| crystal | case | theory | remark | isotropic 115In hyperfine splitting constant of the atom bearing the most spin density, in the -4 charge state [MHz] |
|---|---|---|---|---|
| P vacancy near the HfO₂/In-terminated InP(001) interface | 2.0 Å into the InP from interface 2, the lower cation-terminated (001) face of InP against HfO2, at a site bonded to 4 In | HSE06 | one site in one model; this method missed its lab check | 4577.3 |